Simulation summary

We ran RPBE on monoclinic Ti$_{2}$PdNiSi$_{2}$ (space group P2$_{1}$/m) (remark: doubtful: it includes the strain energy of another functional's geometry) and found that its formation energy is -0.81 eV/atom.

We ran PBEsol on ReC2 (space group P63/mmc) (remark: doubtful: it includes the strain energy of another functional's geometry) and found that its formation energy is 1.34 eV/atom.

When trigonal MgGa$_{2}$H$_{8}$ (space group P$\bar{3}$m1) is calculated with LDA, the formation energy is 0.00 eV/atom.

When SiGe (space group I-4m2) is calculated with PBE, the formation energy is 0.32 eV/atom.

We ran SevenNet-l3i5 (machine-learned potential) on monoclinic Pt$_{2}$Ni$_{2}$Ga$_{3}$Al$_{3}$ (space group Pm) and found that its formation energy is -0.67 eV/atom.

We ran WC on rhombohedral Hf$_{2}$ZrCP (space group R3m) (remark: doubtful: it includes the strain energy of another functional's geometry) and found that its formation energy is -0.84 eV/atom.

When In3Al2N2Sb3 (space group Imm2) is calculated with PBE, the formation energy is 0.10 eV/atom.

When rhombohedral MgSiCSe (space group R3m) is calculated with PBEsol, the formation energy is 0.18 eV/atom.

When trigonal ordered ZrS$_{0.5}$Se$_{1.5}$ (space group P$\bar{3}$m1) (P$\bar{3}$m1 atomic arrangement with 25% mixed pairs) is calculated with PET-OMat-S (machine-learned potential) (remark: doubtful: it includes the strain energy of another functional's geometry), the formation energy is -1.40 eV/atom.

When Sn2PbSi (space group Pmm2) is calculated with PBEsol (remark: doubtful: it includes the strain energy of another functional's geometry), the formation energy is 0.24 eV/atom.

We ran r2SCAN on cubic BaSrNb$_{2}$O$_{6}$ (space group Fm$\bar{3}$m) and found that its formation energy is -3.10 eV/atom.

We ran PBEsol on Li2TiMoO6 (space group #146) and found that its formation energy is -2.45 eV/atom.

When tetragonal PbCdTe$_{2}$ (space group I4/mcm) is calculated with MACE-MPA-0 (machine-learned potential), the formation energy is -0.30 eV/atom.

We ran LDA on In4Sb3P (space group P-43m) and found that its formation energy is -0.08 eV/atom.

We ran PBEsol on Pd2SiO4 (space group Fd-3m) and found that its formation energy is -1.04 eV/atom.

When Gd8O8S3Te (space group P4/mmm) is calculated with PBE+U, the formation energy is -3.33 eV/atom.

When monoclinic SrV$_{2}$GeO$_{6}$ (space group Cc) is calculated with PBE+U, the formation energy is -2.58 eV/atom.

When monoclinic TiPtS$_{2}$Se$_{2}$ (space group P2/m) is calculated with PBE (remark: doubtful: it includes the strain energy of another functional's geometry), the formation energy is -0.70 eV/atom.

We ran MS2 on CuPt-ordered InP$_{0.5}$As$_{0.5}$ (remark: doubtful: it includes the strain energy of another functional's geometry) and found that its formation energy is -0.24 eV/atom.

When MnPtCoPd (space group P4mm) is calculated with r2SCAN (remark: not the ground state; doubtful: it includes the strain energy of another functional's geometry), the formation energy is -0.27 eV/atom.

We ran LAK on monoclinic SnSi$_{2}$Ge$_{3}$ (space group Cc) and found that its formation energy is 0.07 eV/atom.

We ran r²SCAN+rVV10 on NbSnS4 (space group P-3m1) and found that its formation energy is -0.89 eV/atom.

Experimentally, WO3 (Pm-3m) has a formation enthalpy of -843 kJ/mol (ReO3 type). We ran PBE on cubic WO$_{3}$ (space group Pm$\bar{3}$m) and found that its formation energy is -2.14 eV/atom.

When monoclinic Sc$_{2}$GaAl$_{3}$N$_{6}$ (space group Cm) is calculated with PBEsol (remark: doubtful: it includes the strain energy of another functional's geometry), the formation energy is -1.28 eV/atom.

We ran LDA on InBP2 (space group R3m) and found that its formation energy is 0.12 eV/atom.

We ran PET-OMAD-S (machine-learned potential) on WTi3Si4 (space group Pmm2) and found that its formation energy is -0.47 eV/atom.

We ran SevenNet-0+D3(BJ) (machine-learned potential) on La2ScAlO6 (space group R-3) and found that its formation energy is -3.55 eV/atom.

When Ba2LaRuO6 (space group R-3) is calculated with AM05 (remark: doubtful: it includes the strain energy of another functional's geometry), the formation energy is -2.48 eV/atom.

Experimentally, SiS2 (Ibam) has a formation enthalpy of -250.6 kJ/mol (298 K). When tetragonal SiS2 (space group I-42d) is calculated with PBE+D3 (remark: doubtful: it includes the strain energy of another functional's geometry), the formation energy is -0.73 eV/atom.

When SnSi3C2Ge2 (space group Cmm2) is calculated with SCAN (remark: doubtful: it includes the strain energy of another functional's geometry), the formation energy is 0.39 eV/atom.

When hexagonal ordered W$_{0.25}$Mo$_{0.75}$Te$_{2}$ (space group P$\bar{6}$m2) is calculated with r²SCAN+rVV10, the formation energy is -0.25 eV/atom.

We ran PBEsol on PbCdSnTe3 (space group Cm) and found that its formation energy is -0.30 eV/atom.